Simulation summary

Crystal	Method	Remark	Result
amorphous Si64Ge36 oxide	r2SCAN+rVV10	a learned potential made the glass	density 2.772 g/cm³; modulus of elasticity 62.6 GPa; mean cation coordination number 4.00; mean bond length 1.667 angstrom; ΔE_form -2.52 eV per atom
amorphous Ge23Sb12Se65	r2SCAN with HSE06's shift	a learned potential made the glass	refractive index (1550 nm) 2.623
amorphous In61Si28Sn11 oxide	r2SCAN+rVV10	a learned potential made the glass	density 5.547 g/cm³; modulus of elasticity 95.8 GPa; mean cation coordination number 5.20; mean bond length 2.033 angstrom; ΔE_form -2.14 eV per atom
Si$_{0.69}$La$_{0.12}$Ca$_{0.1}$P$_{0.09}$O$_{x}$ glass	r2SCAN with HSE06's shift	a learned potential made the glass	refractive index (633 nm) 1.590
amorphous (SnO2)0.758(In2O3)0.242	r2SCAN+rVV10	a learned potential made the glass	density 6.764 g/cm³; modulus of elasticity 122 GPa; mean cation coordination number 5.83; mean bond length 2.102 angstrom; ΔE_form -1.77 eV per atom
amorphous Ge29As30Se41	r2SCAN with HSE06's shift	a learned potential made the glass	refractive index (1550 nm) 3.129
amorphous B0.49Si0.28Zr0.23O1.577N0.119	r2SCAN+rVV10	a learned potential made the glass	density 2.827 g/cm³; modulus of elasticity 52.7 GPa; mean cation coordination number 3.92; mean bond length 1.690 angstrom; ΔE_form -2.75 eV per atom
amorphous As22Sb22Te32Se24	r2SCAN with HSE06's shift	a learned potential made the glass; this method failed a lab check: Tauc gap, between like materials	calculated optical gap E_opt from Tauc extrapolation 0.882 eV